DFT results

A neutral Nb vacancy in BaSnNb2O8 [P-1] (36-atom cell) was studied in GGA-PBEsol (remark: doubtful), where its calculated max. energy gap near E_F equals 2.056 eV.

Co3 Rh2 Ru2 [R3m, #160] was studied in PET-OMat-S (machine-learned potential) (remark: without LO-TO splitting), where its highest-frequency Γ mode without LO–TO splitting equals 256 cm-1.

Ge4 Ni3 Tl1 Y2 [P-4m2, #115] was studied in r²SCAN, where its density of states N(E) averaged over approximately E_F ± 0.4 eV equals 0.363 states/eV per atom.

Within HSE06, a Ba1 Mg1 O2(001) slab [Pnma, #62] (12.0-Å-thick slab) is found to have an electron affinity of 1.46 eV.

Te substituting for Cl (site 2 of 2) in InClBr2 [P1] (1 in 8) was studied in LDA (remark: doubtful: it includes the strain energy of another functional's geometry), where its energy of substitution equals 2.58 eV.

The (11-20) surface of Hg3Zn2Te5 [R3m] (9.0 Å film) was studied in HSE06, where its VBM depth below vacuum equals 5.50 eV.

Mo1 Rh4 [I4/mmm, #139] was studied in GGA-PBEsol, where its mean atomic volume equals 13.8 Å³/atom.

Within r2SCAN+D3(BJ)-ATM, the neutral Ge_i defect in Ge2 N8 Si3 Zr1 [Cc, #9] (28-atom supercell, referenced to the pure elements) is found to have a formation energy E_f of 3.54 eV.

The neutral V_O defect (next to 5 Mg and 1 Zn) in Cd1 Mg6 O8 Zn1 [Cmmm, #65] (32-atom supercell, referenced to the pure elements) was studied in SevenNet-0 (machine-learned potential), where its formation energy E_f equals 6.48 eV.

The neutral V_N defect (next to 4 Hf and 2 Y) in Hf1 N3 Y2 [I4/mmm, #139] (periodic cell with 30 atoms) was studied in MS-PBEl, where its density of states N(E) averaged over approximately E_F ± 0.4 eV equals 0.207 states/eV per atom.

Within PET-OMat-S (machine-learned potential), the neutral Ru_Sc defect in Ir1 Ru1 Sc1 Ta1 [F-43m, #216] (32-atom supercell, referenced to the pure elements) is found to have a formation energy E_f of 1.69 eV.

Within SCAN, CdNb2O6 [Amm2] (remark: doubtful: it includes the strain energy of another functional's geometry) is found to have a ΔE_f of -2.45 eV atom⁻¹.